DFT results

Within GGA-PBEsol, S diffusion along the Mo(110)/Ti-terminated TiN(111) coincidence interface (periodic interface cell with 14:13 surface cells, 0.8° between the lattices, TiN strain 0.2% × -2.7%) (remark: the same calculation in r2SCAN missed its lab check; an idealized interface) is found to have a migration barrier of the S interstitial or interstitialcy (along [-111]) of 2.47 eV and a migration barrier of the S interstitial or interstitialcy (along [1-12]) of 2.47 eV.

Within RPBE+D4, S diffusion along the coincidence interface of Ir(111) with two sheets of graphene (matched at 13:16 surface cells, rotated by 13.9°, graphene strained by -0.5% and -0.5%) (remark: the same calculation in r2SCAN missed its lab check; an idealized interface) is found to have a migration barrier of the S interstitial or interstitialcy (along [-101]) of 0.85 eV and a migration barrier of the S interstitial or interstitialcy (along [1-21]) of 0.85 eV.